Formula, Space group, Case, Theory, Density of states within about 0.2 eV of the Fermi level [states/eV per atom], Energy relative to the unstrained cell [meV/atom], "Mean in-plane stress, positive in tension [GPa]"
Sc4CuAgAl2, P4/mmm, -2% (001) biaxial strain, LDA, 0.906, 3.588, -1.484